First-principles data

Rh in Fm-3m, no. 225, (111) cleavage through a layer of substitutional Ir on Rh sites, 4.0 Ir atoms/nm² (1 per 4 primitive surface cells), charge-neutral supercell, cleaved between atomic layers 2.19 Å apart; r2SCAN+rVV10 on r2SCAN geometries (remark: not checked against measurements); relaxed W_sep (total for the two surfaces) 5.40 J/m^2
Cu in Fm-3m, no. 225, (100) cleavage through a layer of substitutional Ca on Cu sites, 3.92 Ca atoms/nm² (1 per 4 primitive surface cells), charge-neutral supercell, cleaved between atomic layers 1.79 Å apart; r2SCAN+rVV10 on r2SCAN geometries (remark: not checked against measurements); relaxed W_sep (total for the two surfaces) 2.31 J/m^2